According to HISS, self-trapped holes (a peroxide at charge +2) in amorphous In-Zn oxide (In:Zn = 1:3) (Fermi level at the conduction band minimum, against the perfect film) (remark: a learned potential made the glass; not checked against measurements, and a related check on crystals missed) has a standard deviation over sites at the top of the valence band of the formation energy (charge +2) of 0.55 eV.